r2SCAN run on beta-trisilicon tetranitride, Ge–C complex (Ge_Si–C_Si), N↑ − N↓ equivalent to 0 μB at q = 0 and 1 μB at q = -1, higher-lying local minimum at q = 0 (remark: from an extrapolated curve; such barriers missed their lab check, and real ones can be far lower) finished: classical capture barrier from the configuration-coordinate curves (electron capture at charge 0) = 0.04 eV, Marcus capture barrier (electron capture at charge 0) = 0.00 eV, Marcus capture barrier (hole capture at charge -1) = 0.39 eV
RPBE-D3(0) on r²SCAN+rVV10 geometries run on one H2 molecule on free-standing pristine monolayer 1H-MoS2 (remark: r2SCAN+rVV10 missed its lab check on the few such cases measured; assumes that the spin changes freely; the gas bonds to the opening on its way, and may stay there; the molecule splits and forms again on the way; partly strain, at r2SCAN+rVV10's lattice constant) finished: barrier to pass through the sheet from its physisorption well = 4.39 eV
r²SCAN-D4//ωB97X-D3(BJ) (ωB97X-V for some structures) run on WOF4 + Si2H6 → W(SiH3O)(SiH3)F4 (addition, gas phase) (remark: not checked against measurements) finished: activation enthalpy at 298 K (from separated reactants, singlet path) = 152.2 kJ/mol
HSE06 run on monoclinic hafnium dioxide, W–Mg complex (W_Hf–Mg_Hf), charge -1, spin 1/2, about C1 symmetry, nucleus: Mg with 7 O at 2.04 to 2.46 Å, part of the defect, 3.19 Å from the atom with the most spin finished: quadrupole coupling eQVzz/h of ²⁵Mg = 5.66 MHz, field-gradient asymmetry η = 0.25, net spin on the atom (in its Voronoi cell) = 0.002 electrons, net s spin on the atom (in its PAW sphere) = 0.001 electrons
r²SCAN-D4//ωB97X-D3(BJ) run on product complex of the gas-phase protolysis ScCp3 + CH3OH → Sc(CH3O)Cp2 + CpH, spin multiplicity 1 (remark: not checked against measurements) finished: enthalpy at 298 K relative to the separated reactants = -85.8 kJ/mol
r2SCAN run on gallium monoarsenide (F-43m), As-site Bi at the As core of the 90° Lomer dislocation, Burgers vector 1/2⟨110⟩, line along ⟨110⟩, glide plane (001), core structure: 5/7 ring, one defect per 16.0 Å of line (remark: the crystal between the cell's cores is strongly sheared) finished: distance from Bi to its nearest atom (in the bulk, charge 0) = 2.64 Å, Löwdin charge of Bi (in the bulk, charge 0) = 0.20 e, relaxation volume (in the bulk, charge 0) = 15.7 Å³
r²SCAN ΔSCF run on amorphous Al2O3 between W(110) electrodes with 6.2 more O per nm², O atom (bonded to 3 Al at 1.73 to 1.82 Å; 2.8 Å from the defect's centre; 3.3 Å into the amorphous Al2O3 from the electrode's outer plane) at N on O's site (1.2 Å outside the electrode's outer plane) in a stack (remark: atoms' shifts narrowly missed their lab check; one small model of the interface; the stack has a lower, rebuilt form) finished: core-level O 1s binding-energy shift (relative to the same atom without the defect) = -0.20 eV
HSE06 ΔSCF on r²SCAN geometries run on amorphous In-Zn-O with In:Zn = 2:1, O atom (neighbours Zn at 1.91 Å (which has 5 O), Zn at 1.92 Å (4 O), In at 2.24 Å (4 O); 3.1 Å from the defect) at an O vacancy (charge 0; the missing O was bonded to 3 In; nearest metals In at 1.3 Å, In at 1.7 Å, In at 3.4 Å, Zn at 3.5 Å and In at 3.5 Å) (remark: not checked against measurements; a learned potential made the glass; the structure isn't a minimum in HSE06; it may ionize in a larger cell; includes a lasting rearrangement of the glass) finished: core-level O 1s binding-energy shift (relative to its element's mean in the defect-free film) = -1.03 eV
r²SCAN+rVV10//rev-vdW-DF2 run on H2O adsorbed on Mo(321) precovered with 1.2 PhEt per nm², 1.67 nm² cell, PhEt: ethylbenzene (remark: the same calculation in rev-vdW-DF2 missed its lab check on clean surfaces; the clean surface's cell may differ in width) finished: change in adsorption energy from the clean surface (positive if weaker) = 0.05 eV
optB88-vdW//rev-vdW-DF2 run on reaction Hf(NH2)Cp2* + H* → Hf(NH2)(Cp)* + CpH* on Hf/N-terminated HfN(100) (remark: the same calculation in rev-vdW-DF2 missed its lab check; the saddle is only one stage's, and another may be higher; a lower path, on which other bonds change too, may exist; the barrier may be far too high, as the path may not begin at the reactant's lowest pose; DFT didn't follow the whole path) finished: activation barrier from the separately adsorbed reactants = 2.22 eV
r2SCAN run on m-zirconium oxide, Sc–Cl complex (Sc_Zr–Cl_O), charge +2, at a 3-fold site of O, C1 symmetry, atom: the defect's Cl, with 1 O, 1 Sc and 2 Zr as neighbours finished: on-site force constant (stiffest axis, with all other atoms held) = 16.7 eV/Å², on-site force constant (middle axis, with all other atoms held) = 15.2 eV/Å², on-site force constant (softest axis, with all other atoms held) = 6.43 eV/Å²
r2SCAN run on 4H-carborundum, F–Be complex (F_i–Be_Si), 4H polytype, charge -1, C1 symmetry, local vibrational mode: the 5th highest of 5, mainly a stretch of C-Be, in a phonon gap finished: share of the mode's kinetic energy (on a C 1.87 Å from the defect's Be) = 0.58, share of the mode's kinetic energy (on the defect's Be) = 0.10, share of the mode's kinetic energy (on a C 1.84 Å from the defect's Be) = 0.03